thallium nickel plutonium oxide Tl2NiPu3O12 in P-1 by r²SCAN+U → magnetic moment per atom 0.33 μB per atom
strontium uranium phosphide Sr2UP3 in C2/m by r²SCAN+rVV10 shifted to the HSE06 gap → refractive index at 589 nm in a direction 5° from the a axis 4.01, n (λ = 589 nm, E nearly ⊥ ab) 3.80, refractive index along the b axis at 589 nm 4.14